Simulation summary

## Ba2EuO4 (space group I4/mmm)
DFT (r2SCAN) results
interband ε_2 at 0.5 eV: 0.30
interband ε_2 at 0.75 eV: 0.72
interband ε_2 at 1 eV: 1.4
interband ε_2 at 1.25 eV: 1.5
interband ε_2 at 1.5 eV: 2.2
interband ε_2 at 2 eV: 2.0

## Pd3Cu2In (space group Cmmm)
DFT (r2SCAN) results
interband ε_2 at 3 eV: 9.0
interband ε_2 at 5 eV: 5.4

## Sc3Mg7 (space group C2/m)
DFT (r2SCAN) results
interband ε_2 at 3 eV: 8.3
interband ε_2 at 5 eV: 5.0

## ZrCo2Cu (space group P4/mmm)
DFT (r2SCAN) results
interband ε_2 at 0.5 eV: 22
interband ε_2 at 0.75 eV: 21
interband ε_2 at 1 eV: 27
interband ε_2 at 1.25 eV: 28
interband ε_2 at 1.5 eV: 33
interband ε_2 at 2 eV: 41

## CaSc4Pd5 (space group P4/mmm)
DFT (r2SCAN) results
interband ε_2 at 3 eV: 4.8
interband ε_2 at 5 eV: 12

## Ca2Ru5Ga9 (space group I4/mmm)
DFT (r2SCAN) results
interband ε_2 at 3 eV: 13
interband ε_2 at 5 eV: 10

## LaCoPN (space group P4/nmm)
DFT (r2SCAN) results
interband ε_2 at 0.5 eV: 7.5
interband ε_2 at 0.75 eV: 7.1
interband ε_2 at 1 eV: 5.0
interband ε_2 at 1.25 eV: 3.5
interband ε_2 at 1.5 eV: 5.2
interband ε_2 at 2 eV: 3.8

## YPdGe3 (space group P2/m)
DFT (r2SCAN) results
interband ε_2 at 0.5 eV: 48
interband ε_2 at 0.75 eV: 39
interband ε_2 at 1 eV: 32
interband ε_2 at 1.25 eV: 23
interband ε_2 at 1.5 eV: 20
interband ε_2 at 2 eV: 20